formula, case, functional, remark, ¹⁷O QCC (C_Q) [MHz], η_Q
amorphous indium gallium zinc oxide with an atomic ratio of In:Ga:Zn = 4:2:3, "O atom (bonded to 3 In and 1 Ga; to 2 In and 1 Ga without the defect; 3.74 Å from the defect) at an O vacancy holding one H (charge -1; as H on metal; the missing O was bonded to 2 In and 1 Ga; nearest metals In at 1.8 Å, In at 1.8 Å, Ga at 2.1 Å, In at 3.1 Å and Ga at 3.2 Å)", r2SCAN meta-GGA, "such values missed their lab check; a learned potential made the glass; it may ionize in a larger cell; metals trap two of the electrons, and in HSE06 such forms are almost never as stable as charge +1", 4.04, 0.72
"indium gallium oxide (amorphous, 1 In per 5 Ga)", "O atom (bonded to 1 In and 2 Ga; 3.69 Å from the defect) at an O vacancy (charge +2; the missing O was bonded to 4 Ga; nearest metals Ga at 2.1 Å, Ga at 2.3 Å, Ga at 2.4 Å, Ga at 2.7 Å and Ga at 3.1 Å)", r2SCAN meta-GGA, such values missed their lab check; a learned potential made the glass; includes a lasting rearrangement of the glass, 5.93, 0.22